Simulation summary

We ran r²SCAN-D4/SMD//B3LYP-D4 on the aqueous cleavage of the Si-O bond of Si(OSiH3)2(SiH3)-OSiH3 (a cluster model of silicon's native oxide) by F⁻ (3 additional explicit water molecules, 1 M etchant, associative mechanism) (remark: this method missed its lab check; the change with temperature is unreliable) and found that its log10 of the per-bond transition state theory rate in s⁻¹ at 80 °C in 1 M etchant is 1.5.

We ran ωB97M-V/C-PCM//B3LYP-D4 on the Si(OSiH3)2(CH3)-OSiH3 + H2O reaction (aqueous, H2SO4-assisted, Si-O cleavage, low-k OSG cluster model) (3 extra explicit H2O, [preassociated etchant] = 1 M, associative mechanism) (remark: this method missed its lab check; the change with temperature is unreliable) and found that its log10 of the Eyring rate constant per bond (s⁻¹) at 80 °C and 1 M preassociated etchant is -1.1 and its log10 of the Eyring rate constant per bond (s⁻¹) at 160 °C and 1 M preassociated etchant is -0.4.